Simulation summary

Ir$_{3}$Ti$_{4}$ (No. 2) by GGA-PBEsol (remark: without LO-TO splitting) → highest zone-center phonon 317 cm-1
W$_{4}$Se$_{5}$Te$_{3}$ (No. 156), P$_{Se}$ (site 3 of 5), 6.67% P by r²SCAN+D3(BJ) → lattice constant a 3.387 Å, lattice constant c 26.76 Å, mean distance from the doped site to its 3 nearest neighbours 2.393 Å, change in volume per atom -0.560 %
Zn$_{2}$CdMg$_{2}$O$_{5}$ (No. 119), Y$_{Mg}$, 1 in 10 by HSE (remark: doubtful: it includes the strain energy of another functional's geometry) → substitution energy -1.22 eV
Al$_{2}$ZnNi$_{5}$ (No. 65) by r²SCAN → lattice constant a 6.675 Å, lattice constant b 7.349 Å, lattice constant c 3.674 Å
Pd$_{6}$Ge$_{2}$S (No. 189) by GGA-PBEsol (remark: without LO-TO splitting) → highest zone-center phonon 235 cm-1
HfMgN$_{2}$ (No. 141), Ca$_{Mg}$, 10% Ca by r²SCAN → calculated widest gap near the Fermi level 1.147 eV, calculated gap between filled and empty levels 1.147 eV
Sn$_{2}$Ti$_{2}$S$_{5}$Se$_{3}$ (No. 8), Sn$_{Se}^{0}$ (next to 2 Sn and 1 Ti), 24-atom cell by GGA-PBEsol → density of states within about 0.4 eV of the Fermi level 0.247 states/eV per atom
GeSi$_{7}$ (No. 160), Si$_{Ge}^{0}$ (site 1 of 2), 48-atom cell, Ge-rich by HSE (remark: doubtful: it includes the strain energy of another functional's geometry) → formation energy -0.06 eV
Ti-Sn compound Ti₃Sn (Pm-3m), K substituting for Ti, sublattice concentration 1/24 by GGA-PBEsol → density of states within about 0.4 eV of the Fermi level 1.387 states/eV per atom
ZnBa(110) slab (No. 221), 5.6 Å film by GGA-PBEsol → calculated band gap 0.00 eV
Fe4Ge (I4/m), (110) surface, 4.4 Å film by SevenNet-l3i5 (machine-learned potential) → surface energy 2.35 J/m2
Sr2HfBiO6 (P21/c), (010) surface, 6.0 Å film by r²SCAN+rVV10 (remark: doubtful: a missing or small moment may come from starting with too little spin, or none) → calculated band gap 0.00 eV
SnGaCu$_{2}$La(100) slab (No. 129), 4.4 Å film by HSE → calculated band gap 0.00 eV
PdRu$_{3}$Sc$_{4}$ (No. 123), V$_{Ru}^{0}$ (site 3 of 3), 32-atom cell, from the pure elements by PET-OMAD-S (machine-learned potential) → formation energy 1.49 eV
Sc$_{3}$Sb$_{2}$Te (No. 12) by PET-MAD-S 1.6 (machine-learned potential) → volume 25.6 Å³/atom
Fe$_{4}$MnB$_{2}$P (No. 69), Te$_{P}$, 1 in 4 by HSE → density of states within about 0.4 eV of the Fermi level 0.272 states/eV per atom, spin polarisation near the Fermi level -20.76 %, net spin moment of the cell 48.81 μB, largest spin moment on one atom 3.106 μB
eitelite MgNa$_{2}$C$_{2}$O$_{6}$, B$_{C}$, 1 in 8 by PET-OMat-S (machine-learned potential) → substitution energy -1.08 eV
Mo$_{2}$Ta$_{5}$ (No. 12) by r²SCAN → lattice constant a 10.33 Å, lattice constant b 3.241 Å, lattice constant c 7.310 Å, density 15.06 g/cm³, mean distance to the nearest neighbour 2.746 Å, β of the conventional cell 98.92 °
Al$_{6}$Ni$_{2}$CoRu$_{3}$ (No. 38) by HSE (remark: doubtful) → density of states within about 0.4 eV of the Fermi level 0.248 states/eV per atom
tetragonal YSF(100) slab, 20.5 Å film by GGA-PBEsol → surface energy 0.86 J/m2
Co$_{8}$Mo (No. 139) by r²SCAN (remark: doubtful) → elastic constant C44 144.9 GPa, Poisson's ratio (Hill average) 0.292, longitudinal speed of sound in a polycrystal 5.913 km/s, transverse speed of sound in a polycrystal 3.203 km/s, elastic Debye temperature 473.7 K
GeTiTe$_{3}$, I$_{Te}$ in a sheet, 1 in 24 by r²SCAN (remark: doubtful: the cells may be in different spin or electronic states, so their differences needn't come from the stated change) → work function 4.48 eV
Al$_{2}$InPSb$_{2}$ (No. 44) by r²SCAN+D3(BJ)-ATM+SOC → electron effective mass 0.21 m_e
CaCuO2 (P4/mmm), Mg substituting for Cu, 25% Mg by rMS-RPBEl → density of states within about 0.4 eV of the Fermi level 0.148 states/eV per atom
AlCu$_{6}$Y$_{2}$ (No. 164), Sc$_{Y}$, 1 in 6 by GGA-PBEsol → density of states within about 0.4 eV of the Fermi level 0.513 states/eV per atom
Pb6SSeTe4 (No. 1), neutral Pb on the Te site (Pb_Te) (site 4 of 4), 36-atom cell, from the pure elements by SevenNet-l3i5 (machine-learned potential) → formation energy 1.61 eV
thortveitite-type Ca$_{2}$As$_{2}$O$_{7}$, Se$_{O}$ (site 1 of 3), 1 in 21 by rMS-RPBEl (remark: doubtful: it includes the strain energy of another functional's geometry) → substitution energy 3.54 eV
RuLaBa$_{2}$O$_{6}$ (No. 2), Y$_{Ba}$, 1 in 6 by HSE (remark: not the ground state) → calculated gap between filled and empty levels 0.708 eV, net spin moment of the cell 8 μB
SnPb$_{4}$S$_{4}$Se (No. 5), Sb$_{Sn}$, 1 in 5 by r²SCAN+rVV10 (remark: doubtful: the cells may differ in a second way, such as a distortion that only some of them made, so their differences needn't come from the stated change) → substitution energy 1.05 eV
Na$_{2}$Te$_{2}$AsPO$_{10}$ (No. 1) by r²SCAN → mean distance from As to its 4 nearest neighbours 1.700 Å
HgCdTe$_{2}$(110) slab (No. 122), 9.2 Å film by HSE → calculated band gap 1.66 eV
GaIn$_{3}$Sb$_{2}$As$_{2}$ (No. 38) by PET-MAD-S 1.6 (machine-learned potential) → volume 31.7 Å³/atom